TaCl₅ over a complete fcc-hollow H adlayer on Ru(0001) (coverage 0.99 × 10¹⁴ cm⁻², molecular state) was studied in vdW-DF2 (remark: not checked against measurements), where its ΔE_ads (negative means binding) equals -0.44 eV.
A Ga atom (bonded to 4 O; 3.72 Å from the defect) at an O vacancy (charge +2; the missing O was bonded to 1 Ga and 3 Zn; nearest metals Zn at 2.1 Å, Zn at 2.6 Å, Zn at 2.7 Å, Ga at 2.9 Å and In at 3.5 Å) in amorphous-phase InGaZnO₄ was studied in LAK on r²SCAN geometries (remark: such values missed their lab check; a learned potential made the glass), where its quadrupole interaction constant C_Q of the ⁷¹Ga nucleus equals 22.9 MHz.
A C atom (in a molecule with no bond to the surface; bonded to 2 C and Si) of intact adsorbed SiPh(OMe)3 on amorphous SiO2 with 4.1 OH per nm² (coverage 0.69 per nm²) was studied in r²SCAN ΔSCF on r²SCAN+rVV10 geometries (remark: its lab check passed, but had no case like this; one small patch, and a learned potential made the glass; the surface is metastable, as it has a lower form), where its C 1s core-level binding energy (CLBE, from the surface's pre-adsorption vacuum level, aligned to one measured peak) equals 289.42 eV.
perovskite BaTiO3 with 1 Mg for Ti and 2 Ta for Ti in 8 formula units (lowest arrangement found, stress-free, space group Cm, pseudocubic axes a ≤ b ≤ c, single domain at 0 K and fixed strain) was studied in DFT (LDA) (remark: the same calculation in r2SCAN+rVV10 missed its lab check; the cell is polar, so this may be a frozen ferroelectric's response), where its smallest eigenvalue of the static dielectric tensor equals 58.4, its middle principal value of the diagonalised static permittivity tensor equals 68.8 and its largest principal static dielectric constant equals 87.6.
Within transition-state theory on rev-vdW-DF2//r²SCAN+rVV10, tetrakis(dimethylamido)hafnium adsorbed on a full inhibitor layer of aniline (bound by aniline + OH* → C6H6N* + H2O; 3.9 per nm²) on a-Ta₂O₅ with a surface OH coverage of 4.7 per nm² (supercell area of 1.27 nm²) (remark: not checked against measurements; one patch of a glass that a learned potential made; the slab has a lower form; with estimated vibrations) is found to have a log10[k_des,mol (s⁻¹)] at 150 °C of 12.5.
the gas-phase dissociation Mo(CO)2(CNMe) → Mo(CO)2 + CNMe (CNMe: methyl isocyanide) was studied in ωB97M-V//ωB97X-D3(BJ) (remark: not checked against measurements; a ground state's spin is unsure), where its bond cleavage energy at 0 K equals 2.30 eV.
Within harmonic transition-state theory on optB88-vdW//rev-vdW-DF2, the reaction Rh(acac)(cod)* + H* → Rh(cod)* + Hacac* on Rh(111) precovered with 10.2 H per nm² (1.57 nm² cell, Hacac: acetylacetone (enol), acac: acetylacetonate, cod: 1,5-cyclooctadiene) (remark: the same calculation in rev-vdW-DF2 missed its lab check on clean surfaces' barriers; the barrier may be too low, as DFT didn't follow the whole path; DFT didn't follow the whole path; may be too fast, as any rise to the separated fragments isn't counted) is found to have a common logarithm of the rate constant of the forward reaction in s⁻¹ per site, at 200 °C and unit coverages of 1.6, a common logarithm of the rate constant of the forward reaction in s⁻¹ per site, at 300 °C and unit coverages of 3.8 and a common logarithm of the rate constant of the forward reaction in s⁻¹ per site, at 400 °C and unit coverages of 5.5.
Within binary-encounter-Bethe (BEB) theory on Hartree-Fock orbitals with an ωB97M-V threshold, gaseous AlCl(OH)2 (name: chlorodihydroxoaluminium) (remark: not checked against measurements) is found to have a 12 eV total electron ionisation (EI) cross-section of 0.00316 Å², a 15 eV total electron ionisation (EI) cross-section of 0.627 Å², a 20 eV total electron ionisation (EI) cross-section of 2.53 Å², a 30 eV total electron ionisation (EI) cross-section of 5.39 Å², a 50 eV total electron ionisation (EI) cross-section of 7.93 Å² and a 70 eV total electron ionisation (EI) cross-section of 8.63 Å².
P42/nmc tetragonal HfO₂ containing 6.25% silicon on the metal sites (polar-phase (001) in-plane lattice, ε_∥ = 0%, this phase in its lowest-energy epitaxial orientation, single quasirandom Hf₃₀Si₂O₆₄ supercell) was studied in DFT-PBEsol (remark: not checked against measurements; the tetragonal cell is distorted, and is tetragonal only on average), where its orientationally averaged ε_∞ equals 4.99.
[Cu(C₂H₂O₂S)(H₂O)₂]⁻(aq) (T-shaped, singlet, ligand bound by 1 thiol S; ligand, in any protonation state: thioglycolate) was studied in ωB97M-V/SMD//B3LYP-D4 with 12 explicit outer waters, where its combined IAO charge of all outer-sphere H2O molecules equals -0.33 e.
Within ωB97M-V//ωB97X-D3(BJ), the gas-phase dissociation Ag(PMe3)⁺ → Ag⁺ + PMe3 (remark: not checked against measurements; unsure, as CCSD(T) disagrees) is found to have an energy change on dissociation at 0 K of 2.74 eV.
A C atom (bonded to 2 H, O and C) of intact adsorbed EtOH on clean cubic TaN(100) in a distorted geometry (adsorption density 0.65 nm⁻²) was studied in r²SCAN+rVV10 (remark: the thin slab distorts; the surface is metastable, as it has a lower form), where its C-H bond distance equals 1.09 Å, its C-O bond distance equals 1.45 Å, its d(C–C) equals 1.51 Å and its height above the topmost non-hydrogen atom of the adsorbate-free surface equals 2.5 Å.